Crystal, System, Functional, C_Q(¹¹⁵In) [MHz], Voronoi spin population of the atom [electrons]
c-In₂O₃, "Ni-on-In substitution, charge -1, spin 1, on the In site with 6 O at a mean 2.18 Å, about S6 symmetry, nucleus: In with 6 O at 2.11 to 2.25 Å, 3.81 Å from the atom with the most spin, mean of 6 alike", r2SCAN on HSE06 geometries, 129, 0.002